Computed values

## gaseous RuOBr3, name: tribromooxoruthenium
G0W0@ωB97X-D3(BJ)//ωB97X-D3(BJ) results
remark: not checked against measurements
vertical ionization energy from occupied level 13 (counted from the HOMO, degenerate levels as one): 15.0 eV
vertical ionization energy from occupied level 14 (counted from the HOMO, degenerate levels as one): 15.5 eV
vertical ionization energy from occupied level 15 (counted from the HOMO, degenerate levels as one): 15.9 eV
vertical ionization energy from occupied level 16 (counted from the HOMO, degenerate levels as one): 15.9 eV
vertical ionization energy from occupied level 17 (counted from the HOMO, degenerate levels as one): 24.4 eV
vertical ionization energy from occupied level 18 (counted from the HOMO, degenerate levels as one): 29.9 eV

## gaseous V(SiH3)3, name: tris(silyl)vanadium
G0W0@ωB97X-D3(BJ)//ωB97X-D3(BJ) results
remark: not checked against measurements
vertical ionization energy from occupied level 13 (counted from the HOMO, degenerate levels as one): 12.9 eV
vertical ionization energy from occupied level 14 (counted from the HOMO, degenerate levels as one): 13.4 eV
vertical ionization energy from occupied level 15 (counted from the HOMO, degenerate levels as one): 16.4 eV
vertical ionization energy from occupied level 16 (counted from the HOMO, degenerate levels as one): 17.5 eV
vertical ionization energy from occupied level 17 (counted from the HOMO, degenerate levels as one): 18.2 eV

## gaseous Co(CO)(NO)(PH3), name: carbonyl(nitrosyl)(phosphine)cobalt
G0W0@ωB97X-D3(BJ)//ωB97X-D3(BJ) results
remark: not checked against measurements; spin-contaminated
vertical ionization energy from occupied level 13 (counted from the HOMO, degenerate levels as one): 13.9 eV
vertical ionization energy from occupied level 14 (counted from the HOMO, degenerate levels as one): 14.2 eV
vertical ionization energy from occupied level 15 (counted from the HOMO, degenerate levels as one): 14.6 eV
vertical ionization energy from occupied level 16 (counted from the HOMO, degenerate levels as one): 14.8 eV
vertical ionization energy from occupied level 17 (counted from the HOMO, degenerate levels as one): 15.1 eV
vertical ionization energy from occupied level 18 (counted from the HOMO, degenerate levels as one): 15.2 eV

## gaseous TaCl4I, name: tetrachloroiodotantalum
G0W0@ωB97X-D3(BJ)//ωB97X-D3(BJ) results
remark: not checked against measurements
vertical ionization energy from occupied level 13 (counted from the HOMO, degenerate levels as one): 14.8 eV
vertical ionization energy from occupied level 14 (counted from the HOMO, degenerate levels as one): 21.6 eV
vertical ionization energy from occupied level 15 (counted from the HOMO, degenerate levels as one): 24.8 eV
vertical ionization energy from occupied level 16 (counted from the HOMO, degenerate levels as one): 25.2 eV
vertical ionization energy from occupied level 17 (counted from the HOMO, degenerate levels as one): 25.7 eV

## gaseous V(NEtMe)2, name: bis(ethylmethylamido)vanadium
G0W0@ωB97X-D3(BJ)//ωB97X-D3(BJ) results
remark: not checked against measurements
vertical ionization energy from occupied level 13 (counted from the HOMO, degenerate levels as one): 13.6 eV
vertical ionization energy from occupied level 14 (counted from the HOMO, degenerate levels as one): 13.8 eV
vertical ionization energy from occupied level 15 (counted from the HOMO, degenerate levels as one): 14.2 eV
vertical ionization energy from occupied level 16 (counted from the HOMO, degenerate levels as one): 14.7 eV
vertical ionization energy from occupied level 17 (counted from the HOMO, degenerate levels as one): 15.6 eV
vertical ionization energy from occupied level 18 (counted from the HOMO, degenerate levels as one): 15.9 eV

## gaseous AlMe(OtBu), name: (tert-butoxo)(methyl)aluminium
G0W0@ωB97X-D3(BJ)//ωB97X-D3(BJ) results
remark: not checked against measurements
vertical ionization energy from occupied level 13 (counted from the HOMO, degenerate levels as one): 18.6 eV
vertical ionization energy from occupied level 14 (counted from the HOMO, degenerate levels as one): 21.9 eV
vertical ionization energy from occupied level 15 (counted from the HOMO, degenerate levels as one): 22.4 eV
vertical ionization energy from occupied level 16 (counted from the HOMO, degenerate levels as one): 24.8 eV
vertical ionization energy from occupied level 17 (counted from the HOMO, degenerate levels as one): 30.1 eV

## gaseous SiH2(NHtBu)2, name: bis(tert-butylamino)silane (BTBAS)
G0W0@ωB97X-D3(BJ)//ωB97X-D3(BJ) results
vertical ionization energy from occupied level 13 (counted from the HOMO, degenerate levels as one): 15.3 eV
vertical ionization energy from occupied level 14 (counted from the HOMO, degenerate levels as one): 15.6 eV
vertical ionization energy from occupied level 15 (counted from the HOMO, degenerate levels as one): 16.1 eV
vertical ionization energy from occupied level 16 (counted from the HOMO, degenerate levels as one): 17.3 eV
vertical ionization energy from occupied level 17 (counted from the HOMO, degenerate levels as one): 18.4 eV
vertical ionization energy from occupied level 18 (counted from the HOMO, degenerate levels as one): 18.8 eV

## gaseous IrBr4, name: iridium tetrabromide
G0W0@ωB97X-D3(BJ)//ωB97X-D3(BJ) results
remark: not checked against measurements; a ground state's spin is unsure
vertical ionization energy from occupied level 13 (counted from the HOMO, degenerate levels as one): 13.8 eV
vertical ionization energy from occupied level 14 (counted from the HOMO, degenerate levels as one): 14.3 eV
vertical ionization energy from occupied level 15 (counted from the HOMO, degenerate levels as one): 24.3 eV
vertical ionization energy from occupied level 16 (counted from the HOMO, degenerate levels as one): 24.8 eV